DFT results

When a nearest-neighbor Vac<sub>O</sub>–Mg<sub>Si</sub> pair in low quartz (silica) is calculated with hybrid DFT (HSE06), the (1+/0) charge transition level above the VBM is 1.32 eV, the donor ionization energy (1+/0) is 6.46 eV, the acceptor ionization energy (0/1−) is 4.94 eV, the (0/1−) charge transition level below the CBM is 2.84 eV, the (1−/2−) charge transition level above the VBM is 5.28 eV and the (1−/2−) charge transition level below the CBM is 2.51 eV.
When the point defect F<sub>O</sub> in PX-phase lead titanate (8h site at (0.26, 0.55, 0)) is calculated with hybrid DFT (HSE06) (remark: further charges may be stable), the (1+/0) charge transition level above the VBM is 3.01 eV and the donor ionization energy (1+/0) is 0.51 eV.